## V3FeB2 (space group Pmm2)
DFT (r2SCAN) results
net moment: 0.17 μB/atom

## CaC2O5 (space group R-3c)
DFT (r2SCAN) results
net moment: 0.00 μB/atom

## LiIn3I6 (space group Fm-3m)
r2SCAN+rVV10 results
net moment: 0.00 μB/atom

## Rb3Mo7S14F3 (space group P-1)
r2SCAN+rVV10 results
net moment: 0.00 μB/atom

## IrBe5 (space group F-43m)
DFT (r2SCAN) results
net moment: 0.00 μB/atom

## Ca4OCl6 (space group R3)
DFT (PBE) results
net moment: 0.00 μB/atom

## CsMnCrI6 (space group C2)
r2SCAN+U results
net moment: 0.89 μB/atom

## V2Pb15S3 (space group P-3m1)
DFT (PBEsol) results
net moment: 0.00 μB/atom

## CaCo4O8 (space group C2/m)
r2SCAN+U results
remark: the magnetic order is undecided
net moment: 0.00 μB/atom

## PtSi2As2 (space group C2)
r2SCAN+rVV10 results
net moment: 0.00 μB/atom

## LiTaN2 (space group I41/amd)
DFT (r2SCAN) results
net moment: 0.00 μB/atom

## Li4BeZnGe2 (space group P-6m2)
DFT (r2SCAN) results
net moment: 0.00 μB/atom

## AcCuSn (space group P63/mmc)
DFT (r2SCAN) results
net moment: 0.00 μB/atom

## TlAlGeO4 (space group P31c)
hybrid DFT (HSE06) results
net moment: 0.00 μB/atom

## LuAlF6 (space group Fm-3m)
DFT (r2SCAN) results
net moment: 0.00 μB/atom

## Cr3F7 (space group C2/m)
r2SCAN+U results
net moment: 0.00 μB/atom

## Cs2Cd3Te4 (space group Ibam)
r2SCAN+rVV10 results
net moment: 0.00 μB/atom

## K2BaMgSb2 (space group Pmc21)
hybrid DFT (HSE06) results
net moment: 0.00 μB/atom

## Bi2O3 (space group Pnma)
r2SCAN+D4 results
net moment: 0.00 μB/atom

## Bi2O2S (space group C2/m)
r2SCAN+rVV10 results
net moment: 0.00 μB/atom

## Cs2Mn3Br8 (space group P-3m1)
r2SCAN+U results
remark: the magnetic order is undecided
net moment: 0.38 μB/atom

## LiMnGeF7 (space group P3)
r2SCAN+rVV10 results
remark: the magnetic order is undecided
net moment: 0.17 μB/atom

## SrAgH3 (space group Pm-3m)
DFT (r2SCAN) results
net moment: 0.00 μB/atom

## MnP-type FeS
DFT (r2SCAN) results
net moment: 0.00 μB/atom